Calculations on ZnCuIrSr (R3m, No. 160) with LDA yield an average DOS within approximately ±0.2 eV of the Fermi level of 0.446 states/eV per atom and a ⟨v_F⟩ of 4.785 10⁵ m/s.
With MACE-MPA-0 (machine-learned potential), we obtain for SnBeLi2Te4 (I-4, No. 82) (remark: without LO-TO splitting) a highest Γ-point phonon frequency of 445 cm⁻¹.
With LDA, we obtain for MoRb2H4Br2 (I4/mmm, No. 139) an average DOS within approximately ±0.2 eV of the Fermi level of 0.570 states/eV per atom, a DOS spin polarization near E_F of 98.29 % and a largest single-site spin moment (m_max) of 1.507 μB.
With r2SCAN+D3(BJ), we obtain for ordered MgAs0.5P3.5 (P1, No. 1) an average volume per atom of 19.8 Å³ per atom.
With PBEsol, we obtain for Ga2Mg2BaLi2 (R-3m, No. 166) an average DOS within approximately ±0.2 eV of the Fermi level of 0.693 states/eV per atom, a VRH shear modulus G of 17.61 GPa, a VRH Young's modulus of 44.54 GPa, a C11 of 60.74 GPa, a C12 of 20.41 GPa and a C13 of 14.00 GPa.
With HISS, we obtain for SnGe3SeTe3 (Pm, No. 6) a computed smallest direct gap of 0.990 eV.
Calculations on Mn4Mg4Si3Ge (I4mm, No. 107) with HISS (remark: not the ground state; doubtful) yield an average volume per atom of 18.5 Å³ per atom.
With r2SCAN, we obtain for CaZrSb (P4/nmm) a ρ of 5.233 g/cc, a mean NN distance of 3.108 angstrom, a lattice parameter a of 4.394 angstrom, a c of 8.319 angstrom and a mean Zr-site bond distance (CN = 8) of 3.088 angstrom.